| compound | symmetry | theory | cell volume per atom [Å^3/atom] |
|---|---|---|---|
| intermetallic Au$_{2}$Pd$_{3}$Sn$_{2}$ | #12 | PET-OMAD-S (machine-learned potential) | 17.1 |
| Y3Zn2Ga | P4/mmm | DFT (r2SCAN) | 22.7 |
| intermetallic Nb$_{2}$MnIn | #123 | DFT (PBEsol) | 16.5 |
| BrRhTe | #160 | rVV10 | 26.1 |